rev-vdW-DF2 run on single scandium solute atom on a substitutional site 1.4 Å below the (100) surface of molybdenum finished: z(Sc) − z(top atoms of clean surface) = -1.30 Å, off-centre displacement of the scandium atom = 0.14 Å, Sc–Mo NN distance = 2.76 Å, Bader effective charge of Sc = 1.19 e, maximum host-atom displacement Δr_max = 0.58 Å
rev-vdW-DF2 run on Sc substituting for one Ti atom at a depth of 0.8 Å in Si/Ti-terminated TiSi(210), axes b < c < a finished: z(Sc) − z(top atoms of clean surface) = -0.67 Å, off-centre displacement of the scandium atom = 0.17 Å, Sc–Si NN distance = 2.65 Å, Sc–Ti NN distance = 3.19 Å, Bader effective charge of Sc = 1.33 e, maximum host-atom displacement Δr_max = 0.13 Å
rev-vdW-DF2 run on Sc at one N site 2.1 Å deep in the TiN(100) slab, Sc relaxes off the site (remark: run without spin, though it may be magnetic; metastable, as a structure with a displaced host atom lies over 1 eV lower) finished: z(Sc) − z(top atoms of clean surface) = -2.58 Å, off-centre displacement of the scandium atom = 0.90 Å, Sc–Ti NN distance = 2.15 Å, Sc–N NN distance = 2.26 Å, Bader effective charge of Sc = 0.53 e, maximum host-atom displacement Δr_max = 0.47 Å
rev-vdW-DF2 run on substitutional scandium impurity on a host site 2.2 Å below the stepped (211) face of iridium finished: z(Sc) − z(top atoms of clean surface) = -2.20 Å, off-centre displacement of the scandium atom = 0.05 Å, Sc–Ir NN distance = 2.61 Å, Bader effective charge of Sc = 1.47 e, maximum host-atom displacement Δr_max = 0.05 Å
rev-vdW-DF2 run on scandium replacing one host atom in the outermost plane of the platinum (111) surface finished: z(Sc) − z(top atoms of clean surface) = 0.13 Å, off-centre displacement of the scandium atom = 0.13 Å, Sc–Pt NN distance = 2.79 Å, Bader effective charge of Sc = 1.61 e, maximum host-atom displacement Δr_max = 0.07 Å
rev-vdW-DF2 run on one scandium atom incorporated on the titanium sublattice of C54-type TiSi₂ at 1.8 Å below the silicon-terminated (111) face, axes a < b < c (remark: the clean surface is partly reconstructed) finished: z(Sc) − z(top atoms of clean surface) = -1.59 Å, off-centre displacement of the scandium atom = 0.17 Å, Sc–Si NN distance = 2.67 Å, Sc–Ti NN distance = 3.09 Å, Bader effective charge of Sc = 1.32 e, maximum host-atom displacement Δr_max = 0.15 Å
rev-vdW-DF2 run on scandium replacing one host atom in the outermost plane of the tungsten (100) surface finished: z(Sc) − z(top atoms of clean surface) = 0.42 Å, off-centre displacement of the scandium atom = 0.52 Å, Sc–W NN distance = 2.90 Å, Bader effective charge of Sc = 1.27 e, maximum host-atom displacement Δr_max = 0.18 Å
rev-vdW-DF2 run on Sc substituting for one Ta atom at a depth of 0.8 Å in Si-terminated TaSi₂(101̄2) finished: z(Sc) − z(top atoms of clean surface) = -0.45 Å, off-centre displacement of the scandium atom = 0.34 Å, Sc–Si NN distance = 2.67 Å, Sc–Ta NN distance = 3.27 Å, Bader effective charge of Sc = 1.35 e, maximum host-atom displacement Δr_max = 0.23 Å